Calculated properties

Task: estimate the HSE06 result for Rb$_2$ZnO$_2$ (Ibam, #72).
Answer: calculated E$_{gap}$ 3.57 eV

Task: estimate the revTPSS result for Sc2Se (P-3m1).
Answer: density of states within about 0.2 eV of the Fermi energy 1.203 states/eV per atom and average band velocity magnitude at E$_F$ 1.919 10⁵ m/s

Task: estimate the vdW-DF2 result for strontium magnesium fluoride (I4$_1$/a, #88).
Answer: formation energy per atom -4.08 eV per atom

Q: What does PET-OMAD-S (machine-learned potential) give for Sc$_3$AlB$_8$ (P6/mmm, #191)?
A: The B$_0$ is 177 GPa.